compound  space group  case  method  remark  result
ε-InSe  -  2D form, 1-layer slab  PBE+D3(BJ)  -  mean distance to the nearest neighbour 2.661 Å; height between the outermost atoms 5.385 Å; lattice constant a 4.027 Å
LiSbSe2  P21/m  (010) surface, 11.5 Å film  DFT (PBE)  -  mean distance to the nearest neighbour 2.617 Å; distance between the film's outermost nuclei 8.703 Å; shortest distance between two atoms 2.535 Å
RuCoGeSi  P21, no. 4  (100) surface, 13.9 Å slab  DFT (PBEsol)  -  mean distance to the nearest neighbour 2.326 Å; distance between the film's outermost nuclei 12.87 Å; shortest distance between two atoms 2.261 Å
ThPd  Pnma, no. 62  (001) surface, 8.7 Å slab  r2SCAN meta-GGA  -  mean distance to the nearest neighbour 2.886 Å; distance between the film's outermost nuclei 7.275 Å; shortest distance between two atoms 2.846 Å
ZrTaNb2N4  P3m1, no. 156  (11-20) surface, 6.0 Å slab  DFT (PBEsol)  -  mean distance to the nearest neighbour 2.069 Å; distance between the film's outermost nuclei 4.634 Å; shortest distance between two atoms 1.985 Å
InGaSSe  P63mc  sheet, 2 layers  r²SCAN+D3(BJ)  -  mean distance to the nearest neighbour 2.491 Å; height between the outermost atoms 13.13 Å; mean spacing of the layers 8.166 Å
CdSn3O4  Amm2  sheet, 1 layer  PBE+D3(BJ)  -  mean distance to the nearest neighbour 2.189 Å; height between the outermost atoms 2.301 Å; lattice constant a 4.234 Å; lattice constant b 7.303 Å
Sc4InN5  C2/m, no. 12  (100) surface, 18.4 Å slab  DFT (PBEsol)  -  mean distance to the nearest neighbour 2.142 Å; distance between the film's outermost nuclei 17.04 Å; shortest distance between two atoms 1.992 Å
SnCdTe2  R-3m, no. 166  (11-20) surface, 4.5 Å slab  DFT (PBE)  -  mean distance to the nearest neighbour 2.846 Å; distance between the film's outermost nuclei 2.511 Å; shortest distance between two atoms 2.818 Å
ZrSnS2Se2  Pm, no. 6  2D form, 2 monolayers  PBE+D3(BJ)  -  mean distance to the nearest neighbour 2.581 Å; height between the outermost atoms 9.138 Å; mean spacing of the layers 6.015 Å
rutile VO2  -  (100) surface, 9.1 Å slab  DFT-LDA  -  mean distance to the nearest neighbour 1.810 Å; distance between the film's outermost nuclei 8.693 Å
wurtzite HgTe  -  (10-10) surface, 8.0 Å slab  DFT (PBEsol)  -  mean distance to the nearest neighbour 2.752 Å; distance between the film's outermost nuclei 5.786 Å; shortest distance between two atoms 2.712 Å
TaAsBr  R3m  sheet, 2 layers  PBE+D3(BJ)  -  mean distance to the nearest neighbour 2.606 Å; height between the outermost atoms 9.765 Å; mean spacing of the layers 6.319 Å
Li3Au  Fm-3m, no. 225  (110) surface, 6.6 Å slab  DFT (PBEsol)  -  mean distance to the nearest neighbour 2.620 Å; distance between the film's outermost nuclei 4.612 Å; shortest distance between two atoms 2.553 Å
Ti2NbN3  I4/mmm, no. 139  (001) surface, 19.2 Å slab  DFT (PBEsol)  -  mean distance to the nearest neighbour 2.085 Å; distance between the film's outermost nuclei 17.29 Å; shortest distance between two atoms 2.036 Å
SnSiO4  Cmmm, no. 65  (010) surface, 13.0 Å slab  DFT (PBE)  -  mean distance to the nearest neighbour 1.864 Å; distance between the film's outermost nuclei 12.23 Å; shortest distance between two atoms 1.758 Å
TiSi2  -  slab model of the (001) surface, thickness ≈ 8 Å, Zr substituted for the outermost Ti  DFT-LDA  -  mean distance to the nearest neighbour 2.536 Å; height between the outermost atoms 6.822 Å; distance from a replaced site to the nearest atom of the rest of the film 2.710 Å
Sn2S3Se  Cm, no. 8  2D form, 1-layer slab  r²SCAN+D3(BJ)  -  mean distance to the nearest neighbour 2.592 Å; height between the outermost atoms 3.075 Å; lattice constant a 3.700 Å; lattice constant b 6.399 Å
NiFe  -  (001) film, about 9 Å thick ({10-10} on the underlying hexagonal axes), with Mn for the outermost Fe  DFT (PBEsol)  -  mean distance to the nearest neighbour 2.444 Å; height between the outermost atoms 6.969 Å; distance from a replaced site to the nearest atom of the rest of the film 2.446 Å
PtGe2  Pnnm, no. 58  (100) surface, 14.6 Å slab  DFT (PBE)  -  mean distance to the nearest neighbour 2.498 Å; distance between the film's outermost nuclei 13.73 Å; shortest distance between two atoms 2.460 Å
PtPdGeSi  Pmn21, no. 31  (100) surface, 3.6 Å slab  DFT (PBEsol)  -  mean distance to the nearest neighbour 2.413 Å; distance between the film's outermost nuclei 2.880 Å; shortest distance between two atoms 2.373 Å
Ga3Al2P5  R3m, no. 160  (11-20) surface, 3.9 Å slab  DFT (PBE)  -  mean distance to the nearest neighbour 2.304 Å; distance between the film's outermost nuclei 2.342 Å; shortest distance between two atoms 2.302 Å
In2AlAs2Sb  Imm2, no. 44  (100) surface, 4.4 Å slab  DFT (PBE)  -  mean distance to the nearest neighbour 2.569 Å; distance between the film's outermost nuclei 3.029 Å; shortest distance between two atoms 2.422 Å
VS2  P-3m1  sheet, 4 layers  PBE+D3(BJ)  -  mean distance to the nearest neighbour 2.332 Å; height between the outermost atoms 19.78 Å; mean spacing of the layers 5.607 Å
Nb2CO  P-6m2, no. 187  (11-20) surface, 7.5 Å slab  DFT (PBE)  -  mean distance to the nearest neighbour 2.164 Å; distance between the film's outermost nuclei 5.780 Å; shortest distance between two atoms 2.053 Å
TaNbN  P3m1  (11-20) surface, 4.6 Å film  DFT (PBEsol)  -  mean distance to the nearest neighbour 2.054 Å; distance between the film's outermost nuclei 2.987 Å; shortest distance between two atoms 1.998 Å
Ga2Al3Sb5  Imm2, no. 44  (100) surface, 6.5 Å slab  r2SCAN meta-GGA  -  mean distance to the nearest neighbour 2.659 Å; distance between the film's outermost nuclei 4.874 Å; shortest distance between two atoms 2.641 Å
FeAsS  P21/c  (001) surface, 10.7 Å film  DFT (PBE)  doubtful  mean distance to the nearest neighbour 2.220 Å; distance between the film's outermost nuclei 8.876 Å; shortest distance between two atoms 2.137 Å
L12 Fe3Ni  -  (111) surface, 6.0 Å slab  DFT (PBEsol)  -  mean distance to the nearest neighbour 2.477 Å; distance between the film's outermost nuclei 4.135 Å; shortest distance between two atoms 2.469 Å
GeSiO4  C2  -  DFT (PBE)  doubtful  mean distance to the nearest neighbour 1.696 Å; mean distance from Ge to its 4 nearest neighbours 1.778 Å
SiO2  Cc  (010) surface, 13.1 Å film  DFT (PBEsol)  -  mean distance to the nearest neighbour 1.590 Å; distance between the film's outermost nuclei 11.93 Å; shortest distance between two atoms 1.537 Å
Cd3STe2  I-4m2, no. 119  (100) surface, 6.8 Å slab  DFT (PBE)  -  mean distance to the nearest neighbour 2.684 Å; distance between the film's outermost nuclei 5.123 Å; shortest distance between two atoms 2.533 Å